Computed values

Na3LuCl6 in R3, neutral Cl vacancy (site 1 of 2), 30-atom cell, from the pure elements by DFT (PBEsol) -> defect formation enthalpy ΔH$_{f}$ 4.55 eV
Sr$_{3}$Au$_{9}$Ag$_{2}$ in C2/m, neutral V$_{Sr}$ (16-fold site), 28-atom simulation cell, with respect to the elemental phases by MS-B86bl (remark: doubtful: it includes the strain energy of another functional's geometry) -> defect formation enthalpy ΔH$_{f}$ 3.57 eV
YSc$_{2}$Zn in P4/mmm, neutral Y$_{Zn}$, 32-atom simulation cell, with respect to the elemental phases by DFT (LDA) (remark: doubtful: it includes the strain energy of another functional's geometry) -> defect formation enthalpy ΔH$_{f}$ 1.22 eV
Mg5CuZn4 in P4/mmm, neutral Cu vacancy, 40-atom cell, from the pure elements by DFT (r2SCAN) -> defect formation enthalpy ΔH$_{f}$ 0.41 eV
Y$_{3}$Zn$_{4}$Al$_{7}$ in P$\bar{1}$, neutral Y$_{Al}$ (next to 5 Al, 2 Y and 3 Zn), 28-atom simulation cell, with respect to the elemental phases by DFT (r2SCAN) -> defect formation enthalpy ΔH$_{f}$ 1.53 eV
Sr$_{2}$TiTaO$_{6}$ in Fm$\bar{3}$m, neutral N$_{i}$, 30-atom simulation cell, with respect to the elemental phases by DFT (r2SCAN) -> defect formation enthalpy ΔH$_{f}$ 7.79 eV
Sc$_{4}$Pt$_{2}$PdCu in R$\bar{3}$m, neutral Cu$_{Pd}$, 32-atom simulation cell, with respect to the elemental phases by hybrid DFT (HSE06) (remark: doubtful: it includes the strain energy of another functional's geometry) -> defect formation enthalpy ΔH$_{f}$ 1.41 eV
SrRh$_{4}$Si$_{3}$ in P4/mmm, neutral Sr$_{i}$, 32-atom simulation cell, with respect to the elemental phases by DFT (LDA) (remark: doubtful: it includes the strain energy of another functional's geometry) -> defect formation enthalpy ΔH$_{f}$ 3.69 eV
RuNi$_{8}$ in I4/mmm, neutral V$_{Ni}$ (next to 10 Ni and 2 Ru), Ni-rich limit, 27-atom supercell by DFT (r2SCAN) -> defect formation enthalpy ΔH$_{f}$ 1.58 eV
KFeAgF$_{6}$ in C2, neutral V$_{F}$ (site 2 of 3), 27-atom simulation cell, with respect to the elemental phases by DFT (r2SCAN) -> defect formation enthalpy ΔH$_{f}$ 2.28 eV
Zr4Sn2CN in P-3m1, neutral Zr vacancy (next to 3 N), 32-atom cell, from the pure elements by r2SCAN+SOC (remark: doubtful) -> defect formation enthalpy ΔH$_{f}$ 2.54 eV
RuNiCu$_{4}$Al$_{6}$ in P4mm, neutral Ru$_{Cu}$ (site 2 of 4), 48-atom simulation cell, with respect to the elemental phases by r2SCAN+SOC (remark: doubtful: it includes the strain energy of another functional's geometry) -> defect formation enthalpy ΔH$_{f}$ -1.89 eV
InGa$_{5}$P$_{2}$As$_{4}$ in Cm, neutral V$_{Ga}$ (site 4 of 5), 36-atom simulation cell, with respect to the elemental phases by optB88-vdW (remark: doubtful) -> defect formation enthalpy ΔH$_{f}$ 3.00 eV
LiPd$_{2}$ in Fd$\bar{3}$m, neutral V$_{Li}$, Li-rich limit, 24-atom supercell by DFT (r2SCAN) (remark: doubtful) -> defect formation enthalpy ΔH$_{f}$ 2.52 eV
Ca6Mg2N in Fm-3m, neutral Ca vacancy, 36-atom cell, from the pure elements by DFT (r2SCAN) -> defect formation enthalpy ΔH$_{f}$ 1.41 eV
Ca2Rh3P in R-3m, neutral P vacancy, 24-atom cell, from the pure elements by hybrid DFT (HSE06) (remark: doubtful: it includes the strain energy of another functional's geometry) -> defect formation enthalpy ΔH$_{f}$ 4.30 eV